aqueous-phase [Co(C₂H₈N₂)(H₂O)₄]2+, octahedral, quartet, ligand bound by 2 amine N; ligand, in any protonation state: ethylenediamine by ωB97M-V/SMD//B3LYP-D4 with no outer waters => IAO net charge q(Co) 1.39 e, intrinsic atomic orbital charge on the ethylenediamine ligand 0.26 e, mean IAO fragment charge per aquo ligand 0.09 e, highest IAO charge on any H atom 0.433 e, spin population ρs(Co) 2.78
HfCl₄ on GaN(0001) with 75% of top Ga sites capped by OH and 25% by H₂O, associative (non-dissociative) adsorption at 0.95 nm⁻² by r2SCAN+rVV10 (remark: the slab has an unscreened polarization field; the surface is metastable, as it has a lower form; a bond of the surface opens) => sum of the net atomic Bader charges over the adsorbate -0.07 e, shift in the local vacuum level above the surface upon adsorption 1.89 eV
Al vacancy on Al/V-terminated D022 Al3V(112), ideal bulk-truncated surface by PBEsol (remark: the same calculation in r2SCAN missed its lab check on pure metals' adatoms; its lowest form is V vacancy plus V on Al's site; uses lower magnetic states in which it wasn't relaxed; this ideal face wouldn't be stable in equilibrium) => hopping barrier along [11-1] 1.59 eV, activation energy for diffusion along [11-1] (formation + migration), stoichiometric crystal at 300 °C 2.80 eV, diffusion barrier along [11-1] measured from the lowest-energy metastable state on the pathway 1.03 eV, migration barrier perpendicular to [11-1] 1.35 eV, Ea of diffusion ⊥ [11-1], formation energy included, stoichiometric crystal at 300 °C 2.55 eV, ΔE_mig (⊥ [11-1], relative to lowest metastable state on path) 0.78 eV
asymmetric Σ3 (55-1)/(117)[1-10] tilt grain boundary in CsCl-type NiAl by PBEsol + Landauer transport (remark: the same calculation in r2SCAN missed its lab check on pure metals' clean boundaries; a lower structure may exist) => area-specific resistance 0.680 fΩ m², average probability that an electron coming from the (55-1) grain is reflected 42.4 %, average probability that an electron coming from the (117) grain is reflected 39.4 %, conductance per area from the Landauer formula 0.6014 ×10¹⁵ S/m²
am-InGaZnO₄, Ga atom (bonded to 4 O; 3.85 Å from the defect) at interstitial H (charge +1; as a hydroxyl; nearest metals Zn at 2.3 Å, Ga at 2.5 Å, Zn at 2.6 Å, Ga at 2.7 Å and Zn at 3.4 Å) by r2SCAN (remark: such values missed their lab check; a learned potential made the glass) => NQCC C_Q for Ga-71 -27.7 MHz, EFG asymmetry parameter η 0.15
CaGe [Cmcm], r2SCAN structure, axes c < a < b by r2SCAN+SOC + Boltzmann transport with a constant mean free path (remark: not checked against measurements) => transverse orbital magnetoresistance Δρ/ρ at Bλ = 100 T nm (averaged over three axes) 0.98 %, transverse orbital magnetoresistance Δρ/ρ at Bλ = 1000 T nm (averaged over three axes) 34 %, three-axis-averaged longitudinal orbital magnetoresistance at Bλ = 100 T·nm 0.21 %, three-axis-averaged longitudinal orbital magnetoresistance at Bλ = 1000 T·nm 5.8 %
W(110) (clean surface), C atom (in CO; bonded to O, and to 4 W of the surface) of the adsorbed product of the step CoCp(CO)2 → Co(C5H5)(CO)* + CO*, at a coverage of 0.88/nm² by r2SCAN on r2SCAN+rVV10 geometries (remark: the product may have lower forms) => C Bader charge (ground state) 0.07 e, Bader charge on core-ionised C, counting the hole's positive charge -0.54 e, core-hole-induced increase in the adsorbate's Bader electron count (overestimates CT) 1.08
hexagonal MoC [P-6m2], interstitial H diffusion, tunneling neglected, direction not specified by r2SCAN + harmonic transition-state theory (remark: not checked against measurements; the barrier along one axis is at rougher settings; one hop wasn't confirmed by a DFT saddle, so a barrier may be higher) => diffusion coefficient ratio D(²H)/D(¹H) at 100 °C 0.33, diffusion coefficient ratio D(²H)/D(¹H) at 400 °C 0.51, diffusion coefficient ratio D(²H)/D(¹H) at 800 °C 0.61
bare Si(100), with buckled dimers (p(2×2)) versus amorphous Si3N4 with 4.3 NH2 and 4.3 NH per nm², initial uptake of BCl3 with no inhibitor, precursor at 10 Pa by transition-state theory on HSE06-D3(BJ)//r2SCAN+rVV10 (no better than guessing on published processes) (remark: r2SCAN+rVV10 missed its lab check on sticking probabilities; first steps on ideal surfaces, not a film's selectivity; one patch of a glass that a learned potential made; the slab has a lower form; this approach missed its lab check on selectivity; uptake on bare Si may be too high) => log10 of the ratio of the uptake rate on bare Si to that on Si₃N₄ at 400 °C 0.0, log10 of the ratio of the uptake rate on bare Si to that on Si₃N₄ at 500 °C -0.9
the gas-phase ion-pair formation e⁻ + TaCl4I → TaCl3I⁺ + Cl⁻ + e⁻ by B2GP-PLYP-D3(BJ)//ωB97X-D3(BJ) (remark: not checked against measurements) => thermodynamic threshold energy at 0 K 7.02 eV
gaseous Mo(NtBu)2Br, name: bromobis(tert-butylimido)molybdenum by binary-encounter-Bethe (BEB) theory on Hartree-Fock orbitals with an ωB97M-V threshold (remark: not checked against measurements; Hartree-Fock's electronic state may differ from DFT's) => total electron impact ionisation cross-section at 50 eV 30.4 Å², total electron impact ionisation cross-section at 70 eV 32.3 Å², total electron impact ionisation cross-section at 100 eV 31.5 Å², total electron impact ionisation cross-section at 200 eV 25.1 Å², total electron impact ionisation cross-section at 500 eV 14.7 Å², total electron impact ionisation cross-section at 1000 eV 8.92 Å²
an isolated pair of neutral F and Nb atoms, lowest electronic state found, spin-unrestricted by scalar-relativistic MP2 (remark: unlike r2SCAN's) => number of excess majority-spin electrons at a distance of 0.7 Å 0.00, number of excess majority-spin electrons at a distance of 1.1 Å 2, number of excess majority-spin electrons at a distance of 1.2 Å 2, number of excess majority-spin electrons at a distance of 1.5 Å 2
a-InGaZnO (In:Ga:Zn = 3:1:1), O atom (bonded to 3 In and 1 Zn; 3.55 Å from the defect) at interstitial H (charge -1; as a hydroxyl; nearest metals In at 2.5 Å, Zn at 2.7 Å, In at 2.7 Å, In at 2.8 Å and In at 3.1 Å) by r2SCAN (remark: not checked against measurements; a learned potential made the glass; it may ionize in a larger cell; metals trap two of the electrons, and in HSE06 such forms are almost never as stable as charge +1; includes a lasting rearrangement of the glass; without the cell's charged background, about 0.2 eV higher per unit of positive charge; with the core hole its sign may differ) => initial-state contribution to the O 1s binding energy shift from the average over O atoms in the defect-free film 0.06 eV, O 1s binding energy shift in the initial-state approximation, relative to the same atom without the defect 0.13 eV
gaseous CH3CH2OSiH2NHSiH2NH2 by ωB97X-D3(BJ) => molecular dipole moment 2.28 D
saturated AlN(10-10) with one Al–NH₂ bond per topmost Al and one N–H bond per topmost N, band of the antisymmetric C-H stretch of CH3 bonded to C (6 modes per cell) at the reacting site after the step N-H* + Hf(NEtMe)4 → N-Hf(NEtMe)3* + HNEtMe, 0.9 nm² supercell by PBEsol (remark: not checked against measurements; the product may have lower forms; rough, from few k-points) => absolute IR intensity A per cell (E ∥ surface, both directions summed) 160 km/mol
a-In-Ga-O (cation ratio In:Ga = 3:1), In atom (neighbours O at 2.06, 2.06, 2.20, 2.22, 2.37 and 2.58 Å; nearest metal Ga at 3.05 Å; 4.5 Å from the defect) at an O vacancy (charge +1; the missing O was bonded to 3 In and 1 Ga; nearest metals Ga at 1.7 Å, In at 1.9 Å, In at 2.4 Å, In at 3.2 Å and Ga at 3.4 Å) by HSE06 on r2SCAN geometries (remark: a learned potential made the glass; it may ionize in a larger cell; this form is never the stable one in HSE06) => l = 0 component of the spin population in the atom's PAW augmentation sphere 0.006 electrons, p-electron spin moment of the atom within its PAW sphere 0.003 electrons, d component of the site-projected spin magnetisation (PAW sphere) 0.002 electrons
cubic Mo [Im-3m], suspended (110)-oriented film, 0.67 nm in thickness,, 3 atomic layers thick, top surface covered by an ordered nitrogen overlayer at 7.1 atoms nm⁻², T = 300 K, current ∥ [001] by RPBE on rescaled r2SCAN geometries (remark: not checked against measurements) => G_ball/W (ΔEF = -0.2 eV) 8.82 G₀/nm, G_ball/W (ΔEF = -0.1 eV) 8.41 G₀/nm, G_ball/W (ΔEF = +0.1 eV) 7.73 G₀/nm, G_ball/W (ΔEF = +0.2 eV) 7.80 G₀/nm
O substituting for Se in free-standing monolayer InSe by r2SCAN+rVV10 (remark: a lower bound, as the guest's own compounds aren't counted; not checked against measurements) => neutral-state formation energy, In-rich, relative to O₂ gas for O -2.27 eV, neutral-state formation energy, Se-rich, relative to O₂ gas for O -1.07 eV
Ge(110), with one H on each top Ge atom, etch step (*Ge)(*GeH)2GeH + H2O(g) → (*GeH)2GeH(OH) + *GeH (H2O breaking the Ge-Ge back bond), 1.36 nm² cell by HSE06-D3(BJ)//r2SCAN+rVV10 with a ωB97M-V cluster correction (remark: not checked against measurements) => energy of adsorption before reaction (negative = favourable) -0.13 eV, energy of the product state with respect to the non-interacting reactants 0.63 eV
isolated neutral Li–Pt atom pair, state: lowest found, energy reference: free atoms by scalar-relativistic r2SCAN (remark: not checked against measurements) => two-body interaction energy at 0.4 Å separation 728.4 eV, two-body interaction energy at 0.45 Å separation 520.6 eV, two-body interaction energy at 0.5 Å separation 379.2 eV, two-body interaction energy at 0.6 Å separation 211.5 eV
perovskite CaTiO₃ with 4 Ca replaced by La and 4 Ti by Ga in a supercell of 8 formula units, one SQS supercell relaxed to zero stress, P1 symmetry, pseudocubic a ≤ b ≤ c by PBEsol on r2SCAN+rVV10 geometries (remark: this method missed its lab check) => aa component of the electronic dielectric tensor 5.44, ε∞ (E ∥ b) 5.42, c-axis electronic dielectric constant 5.41
Cu [Fm-3m], B-F pair (interstitial B and F on Cu's site), 108-site supercell, 1.42 Å apart, sharing no host neighbours, B beside 4 Cu by r2SCAN (remark: not checked against measurements; the lone B has another site of nearly the same energy; the interaction reaches far, so further shells and periodic images may matter) => binding energy Eb (positive values indicate an attractive interaction) 0.991 eV
reaction Al(C2H5)* + H* → Al* + C2H6* on Al-terminated θ-CuAl2(001) by optB88-vdW//rev-vdW-DF2 (remark: this method puts whole depositions too far uphill) => reaction energy relative to isolated adsorbed species, without coadsorbate interactions -0.43 eV
heavily niobium-doped β-Ga₂O₃ (C2/m) with dopants occupying 8.33% of the gallium sites (3.2×10²¹ atoms/cm³), dopants: neutral and periodic, site neighbors: 6 O, lattice: undoped r2SCAN, site symmetry: m, SOC: off by TASK on r2SCAN geometries (remark: the same calculation in HSE06 missed its lab check; dopant states pin the Fermi level, so the carrier count is an estimate) => band-filling shift of the absorption edge for as many electrons in the rigid bands of the dopant-free host 0.248 eV, m*e,opt of the undoped host in the RBA at matched carrier density 0.328 m₀, ħω_p (unscreened, undoped host in the RBA, equal electron density) 0.632 eV